Calculated properties

orthorhombic Ge1 In2 O7 Si1 (Imma, #74) | DFT-LDA (remark: doubtful: it includes the strain energy of another functional's geometry) | energy of mixing ΔE_mix (reference states: In2Ge2O7 and In2Si2O7, both in space group Fd-3m) -1.697 meV/atom